DFT (PBEsol) predicts that Ge at the Ga position (site 2 of 5) in ZnIn4Ga5 in P1, No. 1 (1 out of 15) has a substitution energy of 0.13 eV.
PET-OMat-S (machine-learned potential) gives Li at the Zn position in Nb2ZnAl3 in P6_3/mmc, No. 194 (1 out of 6) a substitution energy of -0.09 eV.
DFT (r2SCAN) gives Al at the Zn position in Sr2ZnO3 in C2/c, No. 15 (1 out of 4) a substitution energy of -1.77 eV.
optB86b-vdW predicts that Au at the Pd position (site 1 of 4) in NbPd9Ag2 in P4/mmm, No. 123 (1 out of 18) (remark: doubtful: it includes the strain energy of another functional's geometry) has a substitution energy of 0.38 eV.